First-principles data

compound  symmetry  case  theory  remark  result  lab value
Fe5PdPt6 intermetallic  No. 71  -  EAM (force field)  -  V/N 13.2 Å^3/atom  -
15R-SZn  -  (0001) plane strained biaxially by +4.5%, remaining dimensions unchanged  PBEsol  -  conduction-band effective mass 0.15 m₀  unstrained SZn (phase not stated): electron mass 0.28 m_e (300 K)
potassium nickel sulfide KNi2S2  No. 139  -  LDA  -  DOS within ~0.2 eV of E_F 1.162 states/eV per atom  -
rubidium copper gold carbide Rb2CuAuC4  No. 123  -  r²SCAN  -  enthalpy of formation 0.12 eV/atom  -
α-Bi2Te3  -  [0001] axis strained uniaxially by +2.4%  HLE17  -  reciprocal of the direction-averaged inverse hole effective mass 0.311 m₀  unstrained Bi2Te3 (R-3m): hole mass 0.2 m_e (300 K)
Ge2S3Se3Sn  No. 156  -  LDA  doubtful: it includes the strain energy of another functional's geometry  enthalpy of formation -0.35 eV/atom  -
Mo2Zr Laves phase  -  -  vdW-DF-cx  -  DOS within ~0.2 eV of E_F 0.567 states/eV per atom  -
hafnium zirconium tantalum sulfide HfZrTaS6  No. 156  -  PBEsol  -  computed bandgap 0.00 eV  -
zirconium titanium platinum silicide ZrTi2PtSi4  No. 6  (001) plane strained biaxially by +1.6%, remaining dimensions unchanged  r²SCAN  -  DOS within ~0.2 eV of E_F 0.489 states/eV per atom; E_strained − E_unstrained 7.822 meV per atom; half-trace of the in-plane stress tensor (compression negative) 4.834 GPa  -
C8H8O2Se2  P-1  -  rVV10  -  V/N 10.8 Å^3/atom  -
NiCo2Ge2  P4/mbm  at 20 GPa  LAK  -  DOS within ~0.2 eV of E_F 0.607 states/eV per atom  -
D019 SnTi3  No. 194  +1% (0001) biaxial strain  PET-OMAD-S (machine-learned potential)  -  V/N 17.6 Å^3/atom  -
ordered Cd0.25Hg0.75S  No. 7  -  r²SCAN  -  V/N 26.0 Å^3/atom  -
thallium tungsten bromide Tl2WBr6  No. 225  -2% (111) biaxial strain  PBEsol  -  V/N 28.1 Å^3/atom  -
indium germanide In2Ge  No. 225  -  LDA  -  average Fermi velocity 8.644 10⁵ m/s  -
InLaPd2  R-3m  -  PBEsol+DMFT  -  largest lasting magnetic moment of any d shell in the paramagnetic regime 0.014 Bohr magnetons; maximum instantaneous local moment of a d shell 0.700 Bohr magnetons; m*/m_band 1.009  -
W3Nb3Pt2  Pmm2  -  PBEsol  -  θ_D^el 341.7 K  -
rhombohedral S  No. 148  under an applied pressure of 0.5 GPa  HLE17  doubtful  reciprocal of the direction-averaged inverse hole effective mass 3.502 m₀  -
H6NiSb  No. 148  under an applied pressure of 3 GPa  SOGGA  -  DOS within ~0.2 eV of E_F 0.175 states/eV per atom  -
magnesium lead tin sulfide MgPb2SnS4  No. 12  -  r²SCAN  without LO-TO splitting  highest-frequency Γ mode without LO–TO splitting 252 cm^-1  -
S7SeSn2Ta2  No. 156  under an applied pressure of 1 GPa  rVV10  -  a 3.579 Å; cell length c 23.36 Å; mass per unit volume 5.785 g/cm3; nearest-neighbor distance averaged over all atoms 2.561 Å  -
barium manganese nickel arsenide BaMnNiAs2  No. 119  parallel spin alignment  PBEsol  -  V/N 19.9 Å^3/atom  -
cerium gallium aluminum silicide Ce2GaAl4Si  No. 38  -  MS-B86bl  -  enthalpy of formation -0.44 eV/atom  -
tantalum chromium carbide Ta4Cr3C7  No. 146  ++− spin pattern  rMS-RPBEl  doubtful: it includes the strain energy of another functional's geometry  magnetic energy difference ΔE vs. the FM-start calculation 45.09 meV per Cr atom  -